MoWO5 (molybdenum tungsten oxide) in Amm2; PET-OMat-S (machine-learned potential); shear modulus (VRH average) 77.01 GPa; Young's modulus (Voigt–Reuss–Hill average) 201.5 GPa
SrPd2As2 in I4/mmm, +1% biaxial strain in the (001) plane; DFT-r2SCAN; lattice strain Δd/d0 of the (001) planes -1.017 %